Calculated properties

hybrid DFT (HSE06) run on InAl3P4 (No. 215), Co replacing In, an ordered alloy (remark: less sure for a partly filled d or f shell; a charge may not be stable; the host's gap may be too narrow; this method missed its lab check) finished: (+1/0) CTL above the VBM = 0.06 eV, (+1/0) CTL below the CBM = 2.34 eV
r2SCAN with HSE06 band edges run on MgZn3Se4 (No. 215), P replacing Mg, an ordered alloy (remark: an unsure finite-size correction; a charge may not be stable; the host's gap may be too narrow) finished: (+3/+2) CTL above the VBM = 0.42 eV, (+3/+2) CTL below the CBM = 2.22 eV
r2SCAN+rVV10 with HSE06 band edges run on GaAlSb2 (No. 115), As replacing Ga, an ordered alloy (remark: a charge may not be stable; spin-orbit coupling matters here, and is left out) finished: (+2/+1) CTL above the VBM = 0.13 eV, (+2/+1) CTL below the CBM = 0.96 eV
HSE06 on r2SCAN geometries run on additional Au atom in F-doped silica glass (SiOF) with 7% F, mean over cells' lowest sites (remark: not checked against measurements; the glass is a bond-switching model; inside a band) finished: (+2/+1) CTL above the VBM = -0.20 eV
DD-RSH-CAM run on MgZnSe2 (No. 115), K replacing Zn, an ordered alloy (remark: a lower state may be missing; a charge may not be stable; this method missed its lab check) finished: (+1/0) CTL above the VBM = 0.85 eV, (+1/0) CTL below the CBM = 2.90 eV, (0/-1) CTL above the VBM = 0.87 eV, (0/-1) CTL below the CBM = 2.88 eV
DD-RSH-CAM run on zinc-blende ZnS (F-43m), Re on Zn's site (remark: spin-orbit coupling matters here, and is left out; less sure for a partly filled d or f shell) finished: (+3/+2) CTL above the VBM = 0.46 eV, (+3/+2) CTL below the CBM = 3.63 eV, (+2/+1) CTL above the VBM = 1.04 eV, (+2/+1) CTL below the CBM = 3.05 eV, (+1/0) CTL above the VBM = 2.35 eV, (+1/0) CTL below the CBM = 1.74 eV
HISS run on cubic yttria, Fe replacing Y, on the Y site with 6 O neighbours at a mean 2.28 Å, net spin 3 μB at charge +2 and 4 μB at charge +1 (remark: this method missed its lab check) finished: (+2/+1) CTL above the VBM = 0.76 eV, (+2/+1) CTL below the CBM = 5.66 eV
r2SCAN with HSE06 band edges run on Ga3AlP4 (P-43m), Sr on Ga's site, an ordered alloy (remark: a charge may not be stable; this method missed its lab check) finished: (+1/0) CTL above the VBM = 0.04 eV, (+1/0) CTL below the CBM = 2.25 eV
DFT (r2SCAN) run on diamond cubic silicon, substitutional Se impurity adjacent to a substitutional Au impurity, in its lowest form at each charge (remark: one charge would lose its carrier to a band) finished: (0/-1) CTL above the VBM = 0.77 eV, pressure derivative of the (0/-1) level position above the valence-band maximum = -3 meV/GPa, pressure coefficient of the (0/-1) transition level relative to the conduction band, as depth below the CBM = -15 meV/GPa
DD-r2SCAN run on IGZO (InGaZnO4) (No. 10), native O interstitial adjacent to Hf replacing In, with its cations ordered, on the In site with 6 O neighbours at a mean 2.19 Å, net spin 0 μB at charge +1 and 1 μB at charge 0, in a metastable form at charge +1 (remark: one charge is never the lowest (negative U)) finished: (+1/0) CTL above the VBM = 2.91 eV, (+1/0) CTL below the CBM = 1.17 eV
DD-RSH-CAM + a hydrogenic model with r2SCAN's band mass run on MgZnO2 (No. 26), K in an interstitial position, an ordered alloy (remark: a lower state may be missing; the host's gap may be too wide; this method missed its lab check) finished: (+1/0) CTL above the VBM = 5.65 eV, (+1/0) CTL below the CBM = 0.08 eV
G0W0 from r2SCAN + r2SCAN relaxation energies run on cubic Sc2O3 (Ia-3), interstitial Mo (remark: a lower state may be missing; less sure for a partly filled d or f shell; the host's gap may be too narrow; not converged with the cell's size; not checked against measurements) finished: (+1/0) CTL above the VBM = 4.35 eV
r2SCAN with HSE06 band edges run on zircon-type ZrSiO4, Ru replacing Si (remark: less sure for a partly filled d or f shell; an unsure finite-size correction; the carriers may be the host's own; a charge may not be stable; the host's gap may be too narrow) finished: (-3/-4) CTL above the VBM = 6.12 eV, (-3/-4) CTL below the CBM = 0.33 eV
HISS run on monoclinic zirconium dioxide, Ga replacing Zr, net spin 2 μB at charge +1 and 1 μB at charge 0, in a metastable form at charge +1 (remark: the same atoms are lower as another defect; the host itself traps this carrier about as well; this method missed its lab check) finished: (+1/0) CTL above the VBM = 0.91 eV, (+1/0) CTL below the CBM = 5.22 eV
DD-r2SCAN run on HZO (HfZrO4) (No. 7), vacancy on the O sublattice adjacent to Sc replacing Hf, on the O site with 2 Hf + 2 Zr neighbours at a mean 2.19 Å, net spin 0 μB at charge -1 and 1 μB at charge -2 (remark: the pair isn't bound at some charges) finished: (-1/-2) CTL above the VBM = 5.71 eV, (-1/-2) CTL below the CBM = 0.62 eV
rev-vdW-DF2 run on Y_Mo–V_Se complex in free-standing monolayer 2H-MoSe2 (remark: its spin or shape changed in this method; such values missed their lab check) finished: (-1/-2) CTL above the VBM = 1.48 eV, (-1/-2) CTL below the CBM = 0.01 eV, (-1/-2) transition level referenced to vacuum = -4.05 eV
PBEsol on r2SCAN geometries run on Mo interstitial in a-GeS2, mean over cells' lowest sites (remark: not checked against measurements; a learned potential made the glass; the guest binds to a flaw of the glass in some cells; inside a band) finished: (+4/+3) CTL above the VBM = -0.37 eV, (+3/0) CTL above the VBM = -0.16 eV
DD-r2SCAN run on rutile stannic oxide, Ca replacing Sn, net spin 2 μB at charge +2 and 3 μB at charge +1, in a metastable form at charge +2 (remark: may be a broken-symmetry spin state; the spin is unsure) finished: (+2/+1) CTL above the VBM = 0.61 eV, (+2/+1) CTL below the CBM = 3.37 eV
hybrid DFT (HSE06) run on zinc-blende GaSb (F-43m), Zn on Ga's site next to a vacancy of Sb, in its lowest form at each charge (remark: not checked against measurements) finished: (+2/0) CTL above the VBM = 0.11 eV, pressure derivative of the (+2/0) level position above the valence-band maximum = -133 meV/GPa, pressure coefficient of the (+2/0) transition level relative to the conduction band, as depth below the CBM = 286 meV/GPa
r2SCAN+rVV10 with HSE06 band edges run on cubic indium(III) phosphide (No. 216), Ce replacing In (remark: less sure for a partly filled d or f shell; not checked against measurements) finished: (+1/0) CTL above the VBM = 0.26 eV, (+1/0) CTL below the CBM = 1.16 eV
DD-PBE0 on r2SCAN geometries run on an extra Rh atom in amorphous Sc2O3, mean over cells' lowest sites (remark: not checked against measurements; a learned potential made the glass) finished: (+3/+2) CTL above the VBM = 2.45 eV, (+2/+1) CTL above the VBM = 2.93 eV, (+1/0) CTL above the VBM = 3.84 eV, (0/-1) CTL above the VBM = 3.93 eV
hybrid DFT (HSE06) run on Ni adatom, S side, on free-standing monolayer Janus 2H-WSSe (remark: such values missed their lab check) finished: (+1/0) CTL above the VBM = 0.90 eV, (+1/0) CTL below the CBM = 1.33 eV, (+1/0) transition level referenced to vacuum = -4.91 eV
hybrid DFT (HSE06) run on Dy2O3 (Ia-3), interstitial Cr (remark: a lower state may be missing; less sure for a partly filled d or f shell; the host's gap may be too narrow; this method missed its lab check) finished: (+1/0) CTL above the VBM = 4.78 eV, (+1/0) CTL below the CBM = 0.68 eV
HSE06 + a hydrogenic model with r2SCAN's band mass run on Al4Sb3As (P-43m), Se on As's site, an ordered alloy (remark: spin-orbit coupling matters here, and is left out; this method missed its lab check) finished: (+1/0) CTL above the VBM = 1.40 eV, (+1/0) CTL below the CBM = 0.02 eV